Formula; Symmetry; System; Theory; Remark; Result
CdHgZnS3; C2; -; DFT (PBEsol); -; me* 0.21 m0
Hf6CN; P-31c; substitutional lead on the hafnium site, 1 in 24; DFT (PBEsol); -; DOS within ~0.4 eV of EF 0.697 states/eV per atom
MgAlInSnO6; R3; -; MACE-MPA-0 (machine-learned potential); -; atomic volume 11.3 Å³/atom
Ba3BiO; Pm-3m; Ge substituting for Bi, 1 in 8; DFT (PBEsol); doubtful; energy of substitution 0.86 eV
MgCa4Te5; R-3m; -; r2SCAN meta-GGA; -; hole effective mass mh* harmonically averaged over directions 0.396 m0
Al2Ni3Co2; C2/m; -; r2SCAN meta-GGA; -; "DOS within ~0.2 eV of EF 0.640 states/eV per atom; spin polarization near EF -44.49 %; highest spin magnetic moment among all atomic sites 1.750 Bohr magnetons"
Ba5Sr2; R-3m; (11-20) surface, 3.4 Å film; DFT (PBEsol); -; DOS within ~0.2 eV of EF 3.238 states/eV per atom
Sr3AsSb; Pmmn; -; PET-OMAD-S+D3(BJ) (machine-learned potential); -; softest optical mode frequency at q = 0 (negative if unstable) 20.26 cm⁻¹